formula  case  theory  remark  built-in bias from the top-minus-bottom electron barrier difference at zero electric displacement [V]
MFM capacitor at V = 0 (film: Pca21 ZrO2 (001), both electrodes: Mo (110))  8 cation planes thick, bcc Mo strained to fit the film, abrupt single-domain model, polarization counted from cubic fluorite, with 1 O removed for each outermost cation at its top interface  LDA on r2SCAN+rVV10 geometries  not checked against measurements; a band edge may be pinned at the Fermi level; such voltages were far off in lab checks, mostly with the wrong sign  -0.49